Calculated properties

According to r2SCAN, Mg₆B₁₁N₂ in #166 has a modulus of rigidity of 71 GPa and an E-modulus of 180 GPa.
At the r2SCAN level, Sc₆PdTe₂ in #62 shows a modulus of rigidity of 39 GPa and an E-modulus of 100 GPa.
At the r2SCAN level, Ti₄GeN₂ in #63 shows a modulus of rigidity of 115 GPa and an E-modulus of 289 GPa.
At the r2SCAN level, CoSbTe in #29 shows a modulus of rigidity of 78 GPa and an E-modulus of 186 GPa.
According to r2SCAN+rVV10, MgAl₄ in #164 has a modulus of rigidity of 32 GPa and an E-modulus of 85 GPa.
At the r2SCAN level, Hf₂HgC in #166 shows a modulus of rigidity of 65 GPa and an E-modulus of 170 GPa.
At the r2SCAN level, BeAl₂GeN₄ in #31 shows a modulus of rigidity of 139 GPa and an E-modulus of 340 GPa.
At the r2SCAN+U level, C2/c clinoferrosilite (FeSiO₃) shows a modulus of rigidity of 40 GPa and an E-modulus of 104 GPa. In the lab, FeSiO3 (ferrosilite) shows a shear modulus of 52 GPa (298 K, polycrystalline average).
At the r2SCAN+rVV10 level, Li2Sr3Ge3 in Cmcm shows a modulus of rigidity of 23 GPa and an E-modulus of 58 GPa.
At the r2SCAN+U level, W₃Si₂O₁₂ in #60 shows a modulus of rigidity of 43 GPa and an E-modulus of 112 GPa.
According to r2SCAN, rock-salt ZrS in #225 has a modulus of rigidity of 58 GPa and an E-modulus of 154 GPa.
According to r2SCAN, GaSCl in #198 has a modulus of rigidity of 7 GPa and an E-modulus of 16 GPa.
According to r2SCAN, Ni₂MnS₃ in #160 has a modulus of rigidity of 52 GPa and an E-modulus of 133 GPa.
According to r2SCAN+U, Ba3TiO5 in P4/ncc has a modulus of rigidity of 35 GPa and an E-modulus of 88 GPa.
At the r2SCAN+rVV10 level, Lu₂S₃ in #167 shows a modulus of rigidity of 34 GPa and an E-modulus of 90 GPa.
At the r2SCAN level, GaN in P63cm shows a modulus of rigidity of 51 GPa and an E-modulus of 123 GPa. Experiment gives GaN (P63mc) a Young's modulus of 323 GPa (single crystal, 298 K). Experiment gives GaN (hexagonal, P63mc) a shear modulus of 121 GPa (Voigt average of measured single-crystal stiffnesses).